Simulation summary

compound; space group; case; method; remark; γ_surf [J/m2]; experimental value
Ba2Ge5O18Si3; #174; (0001) face; DFT (r2SCAN); may be polar; 1.39; -
ThPdSi; P63mc; (20-23) surface; DFT (r2SCAN); -; 1.52; -
Ti4Ta2Nb5 intermetallic; #2; (01-2) face; DFT (r2SCAN); -; 2.25; -
Nb5Se2; I4/mmm; (001) surface; r²SCAN+rVV10; -; 0.27; -
MgHgTe2 (magnesium mercury telluride); #160; (01-15) face; DFT (r2SCAN); may be polar; 0.33; -
ClCuSeTe; #14; (001) face; r²SCAN+rVV10; -; 0.19; -
B2Fe6Si; #71; (121) face; DFT (r2SCAN); -; 2.34; -
Ti5Rh6Al; Immm; (012) surface; DFT (r2SCAN); -; 2.18; -
Mg4TiN4; P-1; (111) surface; DFT (r2SCAN); -; 1.62; -
MgAl10O16 (magnesium aluminum oxide); #160; (0001) face; r²SCAN+rVV10; -; 1.47; -
cubic O3SrTi; #221; (100) face; r²SCAN+rVV10; -; 1.46; -
Zr6N; P-3m1; (01-16) surface; DFT (r2SCAN); perhaps lowered by a distortion; 1.82; -
chalcopyrite CdP2Sn; #122; (001) face; r²SCAN+rVV10; -; 0.85; -
Zr4CuGe (zirconium copper germanide); #97; (111) face; DFT (r2SCAN); -; 1.88; -
BaB6; Pm-3m; (110) surface; DFT (r2SCAN); -; 2.27; -
Sc4NiGe8 (scandium nickel germanide); #25; (110) face, nonmagnetic calculation; DFT (r2SCAN); -; 1.17; -
Mg2OsCu3 intermetallic; #166; (11-26) face; DFT (r2SCAN); -; 1.67; -
YCu intermetallic; #221; (221) face; DFT (r2SCAN); -; 1.26; -
Ba2BiIrO6 (barium bismuth iridium oxide); #148; (0001) face; DFT (r2SCAN); -; 0.60; -
Bi4SeTe5; #8; (100) face; r²SCAN+rVV10; -; 0.16; -
Zr2AlSi2 (zirconium aluminum silicide); #71; (010) face; DFT (r2SCAN); -; 1.47; -
omega-phase Zr; -; (10-12) face; DFT (r2SCAN); -; 1.94; Zr (α (hcp), P63/mmc): mean surface energy = 1.9 J/m²
Cs24LaPr7O24 (cesium lanthanum praseodymium oxide); #8; (11-2) face; DFT (r2SCAN); perhaps lowered by a distortion; 0.22; -
Bi3S6Te; #11; (211) face; r²SCAN+rVV10; -; 0.36; -